First-principles data

A substitutional Cl dopant in cubic C (Fd3̄m) (charge -1, 2 unpaired electrons, no free-carrier scattering, 1e20 defects/cm³) was studied in HSE06 (partly with r²SCAN force constants) + T-matrix and Boltzmann transport (remark: the same calculation in r2SCAN missed its lab check on dopants that give free carriers; leaves out scattering by the defect's spin or reorientation; from a small supercell, whose images affect the defect strongly), where its mean phonon relaxation rate due to defect scattering at 4 THz equals 0.70 ns⁻¹, its mean phonon relaxation rate due to defect scattering at 6 THz equals 5.7 ns⁻¹, its mean phonon relaxation rate due to defect scattering at 8 THz equals 75 ns⁻¹, its mean phonon relaxation rate due to defect scattering at 12 THz equals 170 ns⁻¹, its mean phonon relaxation rate due to defect scattering at 16 THz equals 140 ns⁻¹ and its mean phonon relaxation rate due to defect scattering at 24 THz equals 150 ns⁻¹. Within RPBE//rev-vdW-DF2, CCHC(C)CHCHCC* → CCHCCHCHCC* + C* on Ru(0001) is found to have a barrier height from the adsorbed reactant to the transition state of 0.96 eV. CH₃CHC(O)CCHC* → CH₂CHC(O)CCHC* + H* on Mo(110) was studied in harmonic transition-state theory on rev-vdW-DF2 (remark: this method missed its lab check on barriers), where its base-10 logarithm of the forward reaction rate constant in s⁻¹ at 200 °C equals 10.8, its base-10 logarithm of the forward reaction rate constant in s⁻¹ at 300 °C equals 11.2, its base-10 logarithm of the forward reaction rate constant in s⁻¹ at 400 °C equals 11.5 and its log10 of the reverse rate coefficient in s⁻¹ per surface site at 300 °C, for unit coverages of the reacting species equals 5.4. antipolar orthorhombic (Pbca) HfO₂ doped with 3.12 cat.% Mg, charge-compensated by oxygen vacancies on 1.56% of the O sites (clamped to the polar phase's (111) plane at -2% biaxial strain, in its own lowest orientation, one quasi-random Hf31MgO63 cell) was studied in r²SCAN+rVV10 (remark: not checked against measurements), where its short lattice constant of the pseudocubic cell equals 4.962 Å, its length of the middle pseudocubic axis equals 5.024 Å and its largest of the three pseudocubic cell lengths equals 5.180 Å. Ni(100) slab, initially bare, with H surface coverage of 12.5 atoms per square nanometre (0.96 nm² cell) was studied in r²SCAN+rVV10 (remark: from a provisional projection), where its mean ICOHP for H-Ni pairs where the added H binds to 4 Ni equals -1.18 eV and its mean ICOBI per H–Ni bond, added H with 4 Ni neighbours equals 0.16. Al/Ir-terminated IrAl(110): AlH(N(CH₃)₂)* -> AlH* + N(CH₃)₂* was studied in rev-vdW-DF2 (remark: this method missed its lab check; a bond is so stretched that an adsorbate may be little more than its pieces; the barrier may be far too high, as the path may not begin at the reactant's lowest pose), where its barrier height from the adsorbed reactant to the transition state equals 1.15 eV. the Σ67 (337)[1-10] symmetric tilt grain boundary in fcc Ag was studied in PBEsol + Landauer transport (remark: the same calculation in r2SCAN missed its lab check; a lower structure may exist; may depend on the cell's size; the boundary changed form in its last relaxation), where its areal resistance equals 0.0936 fΩ m², its 1 − T̄ (T̄ = mean electron transmission probability) equals 7.52 % and its areal Landauer conductance equals 0.8027 ×10¹⁵ S/m². Interstitial N in monoclinic ordered Hf₀.₅Zr₀.₅O₂ (Pc) (polar orthorhombic phase, Hf and Zr in alternate (001) planes, charge +1, atom: N with 2 O at 1.41 to 1.51 Å, 1 Zr at 2.10 Å and 1 Hf at 2.17 Å, part of the defect) was studied in PBEsol ΔSCF on r²SCAN geometries (remark: such values missed their lab check), where its N 1s core-level binding energy shift relative to substitutional N on the O site in charge state -1 equals 5.38 eV. one oxygen atom introduced into the amorphous Ta₅₀C₂₅N₂₅ structure (mean over cells, without zero-point energy) was studied in PBEsol on rescaled r²SCAN geometries (remark: not checked against measurements; a saddle's energy may be too low, if the glass itself settled; for H in metallic glasses such barriers are mostly above the measured ones; a learned potential made the glass), where its E_a per atom for permeation from triplet O₂(g) equals -1.39 eV. Within LAK on r²SCAN geometries, an H atom (of a hydroxyl; nearest O at 1.026 and 1.51 Å; its O has Zn at 1.98 Å (which has 4 O), Zn at 2.09 Å (4 O), Zn at 2.13 Å (5 O)) at interstitial H (charge +1; as a hydroxyl; nearest metals Zn at 2.3 Å, Zn at 2.3 Å, Zn at 2.5 Å, Zn at 2.5 Å and In at 2.6 Å) in amorphous InZnO_x (In/Zn = 1/3) (remark: such values missed their lab check, which had only other elements; a learned potential made the glass) is found to have a ²H quadrupolar coupling constant (C_Q) of 0.130 MHz and an asymmetry η_Q of the quadrupole coupling tensor of 0.09. Within DFT-r2SCAN, interstitially incorporated Co in amorphous Al₂O₃ (charge 0, mean over cells) (remark: not checked against measurements; a learned potential made the glass; charge or spin leaves the guest in some cells) is found to have a migration energy barrier to a distance of 10 Å, referenced to the lowest site of 2.13 eV. Within HSE06 ΔSCF on r²SCAN+rVV10 geometries, a C atom (bonded to 3 H and Al; one of 2 alike) of intact adsorbed AlMe3 on dried amorphous SiO2, with strained, exposed Si and 1.4 free OH per nm² (coverage 0.69 per nm²) (remark: not checked against measurements; one small patch, and a learned potential made the glass; the surface is metastable, as it has a lower form; partly dissociated, with a bond stretched by over 18%; at best metastable, as a reacted form is lower) is found to have a C 1s CLS (reference: C bonded to 3 H and Al in TMAl gas) of 0.24 eV. A C atom (bonded to 2 O and C, and to Ru of the surface) of intact adsorbed CF3COOH on bare, unpassivated (110) RuAl (coverage 1.00 per nm²) was studied in r²SCAN ΔSCF on r²SCAN+rVV10 geometries (remark: its lab check passed, but had no case like this), where its C 1s core-level binding energy (CLBE, Fermi-level reference, aligned to one measured peak) equals 286.96 eV. Within PBE0-D3(BJ)//ωB97X-D3(BJ), gaseous OsI (name: osmium monoiodide) (remark: not checked against measurements; includes a large, rough spin-orbit shift) is found to have a first adiabatic ionization energy of 8.14 eV and an adiabatic electron affinity (AEA) of 1.88 eV. Ta (Im-3m) (in shear on (110) along [1-10], other stresses relaxed) was studied in DFT-r2SCAN, where its volumetric strain at a shear strain of 1.4% equals 0.0 %, its volumetric strain at a shear strain of 3.5% equals 0.0 %, its volumetric strain at a shear strain of 7% equals 0.2 %, its volumetric strain at a shear strain of 8.8% equals 0.2 %, its volumetric strain at a shear strain of 9.6% equals 0.3 % and its volumetric strain at a shear strain of 10.5% equals 0.4 %. S migration by the interstitial mechanism in Ir (Fm-3m) (under 1 bar of S2, as if the solution stayed dilute and no compound formed) was studied in RPBE + harmonic transition-state theory on rescaled r²SCAN geometries and vibrations (remark: not checked against measurements; the small cell strains the interstitial, raising its energy; the small cell strains the saddle, raising its energy), where its log₁₀[Φ/(atoms m⁻¹ s⁻¹)] at 100 °C equals -66.6, its log₁₀[Φ/(atoms m⁻¹ s⁻¹)] at 400 °C equals -29.3 and its log₁₀[Φ/(atoms m⁻¹ s⁻¹)] at 800 °C equals -11.9. Within r²SCAN with semicore states, an O atom (bonded to 2 In and 2 Ga at 1.91 to 2.31 Å) in amorphous InGaO_x (In/Ga = 1/1) (defect-free, quenched sample 2) (remark: such values missed their lab check; a learned potential made the glass; the sign means little, as η is near 1) is found to have a C_Q(¹⁷O) of -2.58 MHz. Within DFT-HSE06, a vacancy of Si in 4H-SiC (P63mc) (4H polytype, charge -2, spin 1, on the quasi-cubic site of Si, about Cs symmetry, nucleus: Si with 4 C at 1.82 to 1.90 Å, 4.89 Å from the atom with the most spin, mean of 2 alike) (remark: not fully relaxed) is found to have a N↑ − N↓ in the atom's Voronoi cell of 0.007 electrons, a local s-channel spin population (PAW-sphere projection) of -0.002 electrons, a p-projected spin magnetization within the atom's PAW sphere of -0.005 electrons and an integrated d spin density inside the atomic PAW sphere of 0.008 electrons. An O atom (neighbours Zn at 1.89 Å (which has 3 O), Zn at 1.94 Å (3 O), Zn at 1.99 Å (4 O), In at 2.23 Å (6 O); 3.45 Å from the defect) at an O vacancy (charge +2; the missing O was bonded to 4 Zn; nearest metals Zn at 2.1 Å, Zn at 2.5 Å, Zn at 2.6 Å, Zn at 2.7 Å and Zn at 3.7 Å) in amorphous In-Zn oxide (In:Zn = 1:5) was studied in r²SCAN ΔSCF (remark: not checked against measurements; a learned potential made the glass; includes a lasting rearrangement of the glass; without the cell's charged background, about 0.2 eV higher per unit of positive charge), where its core-electron binding energy shift ΔCEBE of O 1s from the O mean in the defect-free film equals 0.67 eV. In-doped wurtzite Al₀.₇₅Sc₀.₂₅N with In on 16.7% of cation sites (stress-free, one quasi-random Al28Sc12In8N48 cell, single domain) was studied in r²SCAN+rVV10 (remark: not checked against measurements), where its piezoelectric stress coefficient e33 equals 1.94 C/m2, its piezoelectric stress coefficient e31 equals -0.67 C/m2, its piezoelectric stress coefficient e15 equals -0.32 C/m2 and its e31,f equals -1.65 C/m2. Within BEEF-vdW on rescaled rev-vdW-DF2 geometries, B in place of one Mo atom 1.7 Å below the Si-terminated hexagonal MoSi2(10-11) surface (B relaxes off the site) (remark: the same calculation in rev-vdW-DF2 missed its lab check on pure metals; reference state: metastable, as the impurity lies lower away from the site) is found to have an energy of segregation from the corresponding site 4.6 Å deep to this site (negative if favorable) of -2.01 eV. The reaction AsH3(g) → AsH2* + H* (dissociative adsorption) at two bonded surface atoms (bare Ge and bare Ge) on otherwise H-saturated Si(110) (1.25 nm² cell) was studied in rev-vdW-DF2//r²SCAN+rVV10 (remark: r2SCAN+rVV10 missed its lab check on barriers), where its E_a from the adsorbed state equals 0.64 eV, its ΔE‡ measured from the infinitely separated reactants equals 0.10 eV and its reverse activation barrier E_a(rev) equals 1.69 eV. Within PBE0-D3(BJ)/SMD//B3LYP-D4, the Sn-O bond-breaking step in wet etching of a tin-oxo resist by aqueous HF (cluster model Sn(OH)₃-OSn(OH)₂CH₃) (3 further explicit waters, etchant at 1 mol/L, a path on which the metal first binds the new group) (remark: this method missed its lab check; includes the metal's uptake of water; the metal may hold too few waters; forms with a further bridge, which can be much lower, were left out) is found to have a ΔG_RC relative to isolated reactants (T = 25 °C) of -11.7 kJ mol⁻¹, an activation free energy from the separated reactants to the first transition state (Sn–F bond formation) at 25 °C of -0.9 kJ mol⁻¹, a Gibbs free energy at 25 °C of intermediate Int1 (after the metal binds a new ligand other than water, before bond cleavage) referenced to the infinitely separated reactants of -51.4 kJ mol⁻¹, a ΔG of TS2 vs. separated reactants (H transfer, 25 °C) of -29.0 kJ mol⁻¹, a Gibbs free energy of the second intermediate (bond intact, new non-water ligand on the metal) relative to the separated reactants at 25 °C of -59.9 kJ mol⁻¹ and a Gibbs free energy of the product complex relative to the separated reactants at 25 °C of -36.2 kJ mol⁻¹. Within r²SCAN+rVV10, a polar o-phase (Pca21) ZrO₂ (011) film with 8 layers of metal ions and vacuum on both sides (polar axis c, with 3 NH3 taken up on each face per 38 Å² cell) (remark: not checked against measurements; includes the effect of the field from its faces' net charge; it may have no barrier to the lower form; rough, as the bare film leaves this phase; only metastable) is found to have a ΔE_ads per NH₃ vs. the bare slab (exothermic if negative) of -0.804 eV. A C atom (bonded to 3 H and Si; one of 3 alike) of intact adsorbed SiMe3(NMe2) on bare, unpassivated NiSi(010) (space group No. 62, Pnma setting, b shortest) (coverage 0.89 per nm²) was studied in r²SCAN on r²SCAN+rVV10 geometries (remark: the thin slab distorts; the surface is metastable, as it has a lower form), where its ground-state Bader charge of C equals -0.82 e, its Bader charge of C with the core hole (hole charge included) equals -1.46 e, its Bader electrons gained by the adsorbate upon core-hole creation (overestimates the charge transfer) equals 0.36 and its difference between the highest and lowest initial-state C 1s shifts of like atoms equals 0.32 eV. the gas-phase reaction [Ti(NMe2)4]2 → 2 Ti(NMe2)4 was studied in PBE0-D3(BJ) (remark: not checked against measurements; the dimer is a loose pair), where its dissociation enthalpy at 298 K equals 26.8 kJ mol⁻¹ and its reaction entropy at 298 K and 1 bar equals 193 J/(mol K). Within transition-state theory on rev-vdW-DF2//r²SCAN+rVV10, the reaction MoCl5 → MoCl4* + Cl* at a full inhibitor layer of butylphosphonic acid (bound by BuPO3H2 → PC4H10O3* + ½ H2; 5.4 per nm²) on bare Cu(111) (1.48 nm² cell, gas at 10 Pa) (remark: not checked against measurements; a higher saddle may lie on the way; a lower path may exist; from a constrained structure, not a true saddle; the inhibitors move aside, over an unknown barrier; the top may be a constrained point on the way into the layer; with estimated vibrations) is found to have a log10 of the rate constant of the reverse reaction in s⁻¹ at 400 °C of 5.4. antipolar Pbca ZrO₂ co-doped with 12.5% Al and 6.25% Ge on the cation sublattice and charge-compensated by 3.12% vacancies on the O sublattice (stress-free, one quasi-random Zr26Al4Ge2O62 cell) was studied in r²SCAN+rVV10, where its mean atomic charge of Al from Bader analysis equals 2.59 e, its mean atomic charge of Zr from Bader analysis equals 2.68 e, its mean atomic charge of Ge from Bader analysis equals 2.46 e and its mean atomic charge of O from Bader analysis equals -1.37 e. ZnEt2 adsorbed on fluorinated monoclinic HfO2(001), with 7.6 bridging F per nm² (coverage 0.95 per nm², intact) was studied in rev-vdW-DF2//r²SCAN+rVV10 (remark: not checked against measurements; one of several forms of this termination; the surface is metastable, as it has a lower form), where its adsorption energy E_ads (negative = exothermic) equals -0.87 eV. Within r²SCAN+rVV10, NH₃ adsorbed on Ge(100)-(2×1) with one OH and one H per dimer, all OH on the same side of the row (coverage 0.78 per nm², intact) is found to have a distortion energy of the surface on adsorption of 0.12 eV, a distortion energy of the adsorbate, E_dist,ads of 0.00 eV, a ΔE_int of the deformed adsorbate and slab of -0.80 eV, a ΔE_c,nl on adsorption (nonlocal dispersion term) of -0.12 eV, a zero-point energy change upon adsorption (ΔZPE) of 0.09 eV and a maximum harmonic frequency of the adsorbate of 3576 cm-1. Al(OMe)3 adsorbed on hydroxylated α-Al2O3(0001), with 15.3 bridging OH per nm² (coverage 0.73 per nm², intact) was studied in r²SCAN+rVV10, where its q_ads (Bader, net) equals 0.04 e and its adsorbate-induced shift of the vacuum level equals 0.19 eV. Within r²SCAN+rVV10, polar orthorhombic (Pca21) ZrO2 with In on 6.25% of the cation sites and Nb on 6.25% of the cation sites (stress-free, one quasi-random Zr28In2Nb2O64 cell) is found to have a cell volume normalised by the number of cation sites of 33.81 Å3 and an average polar distortion amplitude per anion, measured from the fluorite positions of 0.286 Å.